Computed values

RhCl3(ads) on Rh(111); rev-vdW-DF2 (remark: some starts fell apart, so it may be short-lived); shortest bond from adsorbate Rh to surface Rh: 2.53 angstrom; closest Cl(ads)–Rh(surf) contact: 2.36 angstrom; longest intra-adsorbate Rh-Cl bond length: 2.50 angstrom